Simulation summary

According to MGGAC, TiTa4Nb5 intermetallic (#123) has an average DOS within approximately ±0.2 eV of the Fermi level of 1.521 states/eV per atom.
At the HISS level, the (100) surface of CaIn2Ga2 intermetallic (#139) (4.6-Å-thick slab) shows an electron work function of 4.18 eV.
According to MACE-MPA-0 (machine-learned potential), Ca2Ti2SO5 (#42) has a θ_D^el of 507.5 K.
According to r²SCAN, a (110)-oriented film of NbPdZn2 intermetallic (thickness: approx. 8 Å, indexing: ordered cell, substitution: W for outermost Nb) has an electron work function of 4.54 eV.
According to r²SCAN, the (10-10) surface of ZrAuIn intermetallic (#189) (6.2-Å-thick slab) has an E_surf of 1.57 J m⁻².
At the vdW-DF2 level, MgGa intermetallic (#187) (remark: doubtful: it includes the strain energy of another functional's geometry) shows a ΔE_f of -0.04 eV/atom. Measurements on MgGa (I41/a) find a formation enthalpy of -21.07 kJ/mol (derived from measured fusion and liquid mixing enthalpies, fusion and mixing calorimetry).
At the vdW-DF-cx level, Pd_Ru in vanadium ruthenium germanide (V5RuGe2) (#115) (1/4 substitution) shows an average DOS within approximately ±0.4 eV of the Fermi level of 0.687 states/eV per atom.
According to HSE06, the (010) surface of Ta3Mo (P21/m) (9.2 Å film) has an average DOS within approximately ±0.2 eV of the Fermi level of 0.722 states/eV per atom.
At the PBEsol+D3(BJ) level, a neutral Zn vacancy (site 1 of 5) in Cd2Zn5S5Se2 (R3m) (42-atom cell) (remark: doubtful: the moment doesn't fit the electron count, so bands are partly filled on this k-mesh) shows a net spin magnetic moment per cell of 0.901 μ_B and a largest local magnetic moment (spin contribution) of 0.165 μ_B.
According to TASK, the (11-20) surface of B5SbAs4 (#160) (6.9-Å-thick slab) has a calculated lowest direct bandgap of 1.281 eV.
According to r²SCAN, the (001) surface of barium nickel nitride (Ba2NiN2) (#139) (12.6-Å-thick slab) has a magnetization M of 0.40 μ_B/atom.
According to GGA-PBEsol, a (10-10)-oriented film of Zr3C2N (roughly 8 Å in thickness, a {211} face of the cubic parent, outermost carbon substituted with oxygen) has a calculated band gap of 0.00 eV.
According to PBEsol+SOC, a (110)-oriented film of RhPt4 intermetallic (roughly 9 Å in thickness, a {210} face of the cubic parent, outermost platinum substituted with palladium) has a calculated band gap of 0.00 eV.
According to r²SCAN, a (100)-oriented film of La2Rh2Pd intermetallic (thickness: approx. 9 Å, indexing: ordered cell, substitution: Lu for outermost La) has an electron work function of 3.75 eV.
At the GGA-PBEsol level, a (110) film of PdAuIn2 (about 12 Å thick, with Sb for the outermost In) shows a calculated band gap of 0.00 eV.
At the HSE06 level, a (001) film of LaRuSn (about 10 Å thick (on the ordered crystal's own axes), with Ce for the outermost La) shows an average DOS within approximately ±0.2 eV of the Fermi level of 0.438 states/eV per atom.